DFT results

Calculations on Ta [Cmmm] (no spin) with r2SCAN meta-GGA yield a ρ of 16.26 g/cc, a cohesive energy (E_coh) of 7.93 eV/atom and a Fermi-level density of states of 0.61 per eV per atom. Measurements on Ta (Im-3m) find a density of 16.6 g/cm³ (bulk) and a cohesive energy of 8.09 eV per atom. With r2SCAN+rVV10, we obtain for RbPbI3 [Pnma] a ρ of 5.08 g/cc, a formation energy ΔE_cp relative to the most competing phases of 20 meV atom⁻¹ and a cohesive energy (E_coh) of 2.79 eV/atom. With r2SCAN meta-GGA, we obtain for LaYRhAl₄Si₂ [Amm2] a ρ of 4.45 g/cc, a formation energy ΔE_cp relative to the most competing phases of 274 meV atom⁻¹, a cohesive energy (E_coh) of 4.65 eV/atom and a Fermi-level density of states of 0.39 per eV per atom. Calculations on Cu₂Ti₂O₅ [P1̄] with r2SCAN meta-GGA yield a ρ of 4.85 g/cc, a formation energy ΔE_cp relative to the most competing phases of 42 meV atom⁻¹ and a cohesive energy (E_coh) of 5.83 eV/atom. Calculations on MnGaSi [Fdd2] with r2SCAN meta-GGA yield a ρ of 6.58 g/cc and a cohesive energy (E_coh) of 3.66 eV/atom. Calculations on Ir(OH)₃ [P2₁2₁2₁] with r2SCAN meta-GGA yield a ρ of 7.66 g/cc, a formation energy ΔE_cp relative to the most competing phases of 63 meV atom⁻¹ and a cohesive energy (E_coh) of 4.15 eV/atom. With r2SCAN+rVV10, we obtain for Al2VSe4 [P-3m1] a ρ of 4.28 g/cc, a formation energy ΔE_cp relative to the most competing phases of 5 meV atom⁻¹ and a cohesive energy (E_coh) of 4.33 eV/atom. Calculations on AuGaSiO5 [Pmma] with r2SCAN meta-GGA yield a ρ of 6.21 g/cc, a formation energy ΔE_cp relative to the most competing phases of 68 meV atom⁻¹ and a cohesive energy (E_coh) of 4.90 eV/atom. Calculations on TiAs [P6₃/mmc] (non-spin-polarized) with r2SCAN meta-GGA yield a ρ of 5.90 g/cc, a cohesive energy (E_coh) of 4.84 eV/atom and a Fermi-level density of states of 0.468 per eV per atom. Calculations on Ti₄RuGe [P3̄m1] with r2SCAN meta-GGA yield a ρ of 6.50 g/cc, a formation energy ΔE_cp relative to the most competing phases of 83 meV atom⁻¹ and a Fermi-level density of states of 0.45 per eV per atom. Calculations on Al4Si2C5 [R-3m] with r2SCAN+rVV10 yield a ρ of 3.12 g/cc and a cohesive energy (E_coh) of 5.78 eV/atom. With r2SCAN meta-GGA, we obtain for Cd3IrO6 [R-3] a ρ of 7.78 g/cc, a formation energy ΔE_cp relative to the most competing phases of 30 meV atom⁻¹ and a cohesive energy (E_coh) of 3.79 eV/atom. With r2SCAN meta-GGA, we obtain for Hf₃TaFe₈ [P3m1] a ρ of 11.27 g/cc, a formation energy ΔE_cp relative to the most competing phases of 16 meV atom⁻¹, a cohesive energy (E_coh) of 5.56 eV/atom and a Fermi-level density of states of 0.57 per eV per atom. With r2SCAN+rVV10, we obtain for TaCo₂As₃ [P6̄] a ρ of 9.51 g/cc, a formation energy ΔE_cp relative to the most competing phases of 175 meV atom⁻¹, a cohesive energy (E_coh) of 4.80 eV/atom and a Fermi-level density of states of 0.50 per eV per atom. Calculations on Mn2TeCl2 [Ibam] with r2SCAN+rVV10 yield a ρ of 3.69 g/cc, a formation energy ΔE_cp relative to the most competing phases of 91 meV atom⁻¹ and a cohesive energy (E_coh) of 3.54 eV/atom. Calculations on CeCuSe₂ [P2₁/c] with r2SCAN meta-GGA yield a ρ of 6.57 g/cc, a formation energy ΔE_cp relative to the most competing phases of -26 meV atom⁻¹ and a cohesive energy (E_coh) of 4.71 eV/atom.